| compound | symmetry | case | method | result |
|---|---|---|---|---|
| MoSe2 | - | 2D sheet, 2L, θ = 180°, Se atop Se | PBE+D3(BJ) | lattice parameter a 3.280 angstrom; average nearest-neighbor distance ⟨dNN⟩ 2.530 angstrom; z_max − z_min of the atomic positions 10.33 angstrom; spacing d between monolayer centers in the bilayer 6.977 angstrom |
| TaMoN2 | P-6m2 | - | r2SCAN | lattice parameter a 2.910 angstrom; c-axis lattice parameter 5.724 angstrom; calculated density 12.06 g/cm3; average nearest-neighbor distance ⟨dNN⟩ 2.207 angstrom; mean interatomic distance between molybdenum and its 6 nearest neighbouring atoms 2.207 angstrom |
| NbSSe | - | 2D sheet, bilayer, 180° twist, Se above a hollow site | PBE+D3(BJ) | lattice parameter a 3.364 angstrom; average nearest-neighbor distance ⟨dNN⟩ 2.507 angstrom; z_max − z_min of the atomic positions 9.217 angstrom; spacing d between monolayer centers in the bilayer 5.970 angstrom |
| SbScTe3 | - | 2D sheet, 2L, θ = 180°, Te atop Te | r2SCAN+D3(BJ) | lattice parameter a 4.202 angstrom; average nearest-neighbor distance ⟨dNN⟩ 2.932 angstrom; z_max − z_min of the atomic positions 18.17 angstrom; spacing d between monolayer centers in the bilayer 11.06 angstrom |